Simulation summary

PdRhO4 in Fdd2 was studied in r2SCAN, where its site moments (Rh) equals 0.43 μB.

Within r2SCAN, CsLiEu2O4 in Cmcm is found to have a site moments (Eu) of 5.98 μB.